Simulation summary

N12 gives the (001) surface of ZrCo4Ge6 (I-42m) (12.8 Å film) a work function of 4.60 eV.
HSE06 hybrid DFT gives a (11-20)-oriented Ti2CeO6 surface (P-31m) (7.6 Å film) an EA of 4.30 eV.
r2SCAN+D3(BJ)-ATM predicts that Cl substituting for S (next to 4 Ag and 2 Y) in CaYAgS3 (C2/m) (1 in 18) has a substitutional energy of 0.52 eV.
r2SCAN meta-GGA predicts that IrTa3Zr2 (P6_3/mmc) has an enthalpy of formation of -0.42 eV per atom.
MACE-MPA-0 (machine-learned potential) predicts that a (010)-oriented Rb2P2MnS6 surface (P2_1/c) (12.2 Å film) has a surface formation energy of 0.14 J/m².
r2SCAN meta-GGA predicts that a (100)-oriented RhBaB surface (P4/nmm) (9.7 Å film) has a work function of 2.74 eV.
DFT (PBEsol) gives SnIr2U2 (P4/mbm) an a-axis length of 7.578 Å and a unit cell dimension c of 3.491 Å.
r2SCAN+SOC gives a substitutional zirconium impurity at the tantalum site in IrRuTaSc (F-43m) (1 in 8) a mean density of states in a window of roughly ±0.4 eV centred on EF of 0.763 states/eV per atom.
DFT (PBEsol) gives neutral antisite indium on the antimony sublattice (site 1 of 2) in GaIn4As2Sb3 (I-4m2) (30-atom cell, from the pure elements) a ΔEf of 1.28 eV.
DFT (PBEsol) predicts that a substitutional gold impurity at the magnesium site in magnesium acetylide (P4_2/mnm) (6.25% Au) has a total magnetization of the cell of 1 μB and a largest single-site spin moment (m_max) of 0.335 μB.
r2SCAN meta-GGA predicts that a neutral vacant yttrium site (20-fold site) in NiFe8Y3 (R-3m) (36-atom cell) has an average outward relaxation of the first-neighbor shell around the defect of -0.093 Å and a maximum change in position of a host atom of 0.684 Å.
r2SCAN meta-GGA gives PtLi3NaO4 (Cm) (remark: doubtful: a missing or small moment may come from starting with too little spin, or none) a mean density of states in a window of roughly ±0.4 eV centred on EF of 0.686 states/eV per atom.
AM05 gives a (001)-oriented SnZr2La surface (Cmcm) (6.6 Å film) a mean density of states in a window of roughly ±0.2 eV centred on EF of 1.312 states/eV per atom.
r2SCAN+SOC gives neutral antisite iridium on the vanadium sublattice in Ir3VY2 (R-3m) (24-atom cell) a mean density of states in a window of roughly ±0.4 eV centred on EF of 0.628 states/eV per atom.
DFT (PBEsol) predicts that Zn2HgSe2Te (P3m1) has a V/N of 26.2 Å^3/atom.
r2SCAN meta-GGA predicts that Bi2CuU (P4/nmm) (remark: not the ground state) has a magnetic moment of 0.63 Bohr magnetons per atom.
HSEsol+SOC predicts that a (11-20)-oriented TaLaSi3 surface (P6_3/mmc) (6.2 Å film) has a mean density of states in a window of roughly ±0.2 eV centred on EF of 0.437 states/eV per atom.
DFT (PBEsol) predicts that a sheet of NbCrS5 (P21/m) (1 layer) has a mean density of states in a window of roughly ±0.2 eV centred on EF of 0.328 states/eV per atom, a spin polarization near EF of 66.39 % and a largest single-site spin moment (m_max) of 2.873 μB.
r2SCAN-L predicts that neutral antisite niobium on the titanium sublattice in NbTa2TiC4 (P4/mmm) (32-atom cell, from the pure elements) (remark: doubtful: it includes the strain energy of another functional's geometry) has a ΔEf of 0.95 eV.
r2SCAN meta-GGA gives a neutral vacant potassium site (site 2 of 2) in SnCoK2O4 (I-4) (32-atom cell) a total magnetization of the cell of 13 μB and a largest single-site spin moment (m_max) of 2.735 μB.
PBEsol+DMFT gives a neutral vacant palladium site (next to 4 As) in NiPd3Zr3As4 (Pm) (33-atom cell) a largest long-lived d-shell local moment in the paramagnetic state of 0.036 μB and a maximum short-time (τ = 0) d-shell moment of 0.991 μB.
r2SCAN+D3(BJ) gives an atomically thin sheet of GaIn3Se3S (Pm) (2 layers) (remark: doubtful) an EA of 4.20 eV.
HSE06+D3 predicts that an atomically thin sheet of SnLa2I2 (P-3m1) (2 layers) has a mean NN distance of 3.255 Å, a distance between the outermost atomic planes of 18.57 Å and a mean spacing of neighbouring layers of 11.07 Å.
r2SCAN meta-GGA predicts that Al3Co2 (I4/mmm) has a C13 of 124.8 GPa, a C33 of 202.9 GPa, a C44 of 134.2 GPa, a largest single-site spin moment (m_max) of 0.766 μB, an isotropic Poisson ratio (VRH) of 0.261 and a vL (polycrystal) of 7.220 km/s.